- Zn₃Si₂S₇ (space group C222₁): r²SCAN density 3.17 g/cm³, energy above competing phases 12 meV/atom, cohesive energy 3.73 eV/atom
- Ba₂CaLu₂O₆ (space group I4/mmm): r²SCAN density 6.92 g/cm³, cohesive energy 6.18 eV/atom
- Bi₄Ni₅S₄ (space group Fmm2): r2SCAN+rVV10 density 8.60 g/cm³, cohesive energy 3.93 eV/atom, states at Fermi level 0.403 per eV per atom
- Sr₃PF₃ (space group Pm3̄m): r2SCAN+rVV10 density 3.31 g/cm³, energy above competing phases 384 meV/atom, cohesive energy 4.55 eV/atom
- PbPdO₄ (space group P2/m): r²SCAN density 8.57 g/cm³, energy above competing phases 52 meV/atom, cohesive energy 3.71 eV/atom
- hexagonal perovskite RbMgH₃ (space group P6₃/mmc): r2SCAN+rVV10 density 2.66 g/cm³, energy above competing phases -19 meV/atom, cohesive energy 2.29 eV/atom
- InTaO₄ (space group C2/c): r²SCAN density 8.50 g/cm³, energy above competing phases 83 meV/atom, cohesive energy 6.17 eV/atom
- NaLaTi2O6 (space group Imm2): r²SCAN density 5.10 g/cm³, cohesive energy 6.46 eV/atom